Formula, Case, Functional, Remark, Local s spin magnetization inside the PAW sphere [electrons], α minus β p-electron population in the atom's PAW sphere [electrons]
amorphous InGaZnO4 of low density (4.75 g/cm³), "O atom (neighbours Zn at 1.90 Å (which has 3 O), In at 2.09 Å (6 O), Zn at 2.10 Å (4 O), In at 2.47 Å (5 O); 3.44 Å from the defect) at an O vacancy (charge +1; the missing O was bonded to 1 In and 3 Zn; nearest metals In at 2.1 Å, Zn at 2.1 Å, Zn at 2.4 Å, Zn at 3.0 Å and Zn at 3.1 Å)", LAK on r2SCAN geometries, a learned potential made the glass; it may ionize in a larger cell; this form is never the stable one in HSE06, 0.006, 0.040